NbMoS₄, free-standing 2D crystal | rSCAN | work function: 6.25 eV
NbMoSe4, sheet | DFT (r2SCAN) | work function: 5.63 eV
ZrSnS₂Se₂, free-standing 2D crystal | LAK | work function: 6.15 eV
SnSSe, sheet, on the lattice of WSSe | DFT (LDA) | work function: 5.35 eV
ordered Ge₀.₅Sn₀.₅Te₂, free-standing 2D crystal | PBE+D3(BJ) | work function: 4.27 eV
NbTe2, sheet | DFT (PBEsol) | work function: 5.05 eV
NbS₂, free-standing 2D crystal, in-plane strain: +3%, biaxial | DFT (PBE) | work function: 6.13 eV
WMo3O12, sheet, +2% uniaxial strain in its plane, at right angles to a shortest lattice vector, other dimensions held | rev-vdW-DF2 (remark: doubtful) | work function: 8.19 eV
VMoSe3Te, sheet | DFT (PBEsol) (remark: doubtful) | work function: 5.42 eV
InSbTe₃, free-standing 2D crystal, in the BiSbTe₃ lattice | hybrid DFT (HSE06) | work function: 5.33 eV
Cr₃S₄, free-standing 2D crystal, in the Cr₃Se₄ lattice | RPBE | work function: 5.41 eV
TiSnS2Se2, sheet | DFT (PBE) | work function: 5.99 eV
HfNbSe₂Te₂, free-standing 2D crystal | AM05 (remark: doubtful) | work function: 4.79 eV
NiSe, free-standing 2D crystal, in-plane strain: +4%, biaxial | revPBE | work function: 4.58 eV
TaMoSe₄, free-standing 2D crystal | rev-vdW-DF2 | work function: 5.64 eV
TiOBr, free-standing 2D crystal | WC | work function: 4.83 eV